Formula, Space group, System, Theory, Remark, Formation energy [eV]
MgCaP, "I4/mmm, no. 139", "neutral calcium vacancy (VCa), vs. pure elements, 30 atoms/cell", HSE06, doubtful: it includes the strain energy of another functional's geometry, 2.7
ordered In0.5Ga0.5F3, "P-31c, no. 163", "neutral hydrogen interstitial defect (H_{i}), vs. pure elements, 48 atoms/cell", r²SCAN+D3(BJ)-ATM, doubtful: it includes the strain energy of another functional's geometry, 2.0
Y3PBi2, P-3m1, "neutral P-on-Bi antisite, 24-atom cell, from the pure elements", vdW-DF-cx, doubtful: it includes the strain energy of another functional's geometry, -0.9
FeLaSi3, "I4mm, no. 107", "neutral interstitial iron (Fe_{i}), vs. pure elements, 25 atoms/cell", SCAN, doubtful: it includes the strain energy of another functional's geometry, 0.7
Ba9Ge4O, "C2/m, no. 12", "neutral barium vacancy (VBa) (14-fold site), vs. pure elements, 28 atoms/cell", r²SCAN+D3(BJ)-ATM, -, 2.3
SrMnBi2, C2, "neutral Mn vacancy (site 1 of 2), 32-atom cell, from the pure elements", MACE-MPA-0 (machine-learned potential), -, -0.8
BiMg2Na3O6, "C2/m, no. 12", "neutral magnesium vacancy (VMg), vs. pure elements, 36 atoms/cell", r2SCAN, -, 9.3
Ga3Al5P7As, R3m, "neutral Ga interstitial, 48-atom cell, from the pure elements", r2SCAN, -, 3.8
In3Ga5As8, Pm, "neutral Ga-on-In antisite (site 3 of 3), 32-atom cell, from the pure elements", PET-OMAD-S+D3(BJ) (machine-learned potential), -, -0.2
AgLaCaSe3, "P21/m, no. 11", "neutral silver vacancy (VAg), vs. pure elements, 24 atoms/cell", MACE-MPA-0 (machine-learned potential), -, 0.1
WSiC2, "R3m, no. 160", "neutral tungsten vacancy (VW), vs. pure elements, 28 atoms/cell", LDA, doubtful: it includes the strain energy of another functional's geometry, 3.1
In4AuNi, "P4/mmm, no. 123", "neutral nickel vacancy (VNi), vs. pure elements, 24 atoms/cell", HSE06, doubtful: it includes the strain energy of another functional's geometry, 1.1